First-principles data

When O vacancy with added N near the amorphous HfO2/amorphous SiO2 interface (0.3 Å into the amorphous HfO2 from interface 1) is calculated with r²SCAN (remark: one site in one model; a metastable level in HSE06; the glass itself may hold the carrier; the same calculation in HSE06 missed its lab check), the (+1/0) charge transition level above the a-HfO2 VBM is 0.70 eV and the (0/-1) charge transition level above the a-HfO2 VBM is 0.83 eV.